Calculated properties

[r2SCAN] N at the Rh/SiO2 coincidence phase boundary, (111) plane of Rh against the O-terminated (0001) plane of α-quartz SiO2, most stable site, one solute atom per 0.81 nm², matched at 13:4 surface cells, rotated by 13.9°, SiO2 strained by -1.5% and -1.5% (remark: an idealized interface, with no sites tried inside the SiO2): q_Bader of the N solute = -0.79 e, N solute Voronoi volume = 10.4 Å3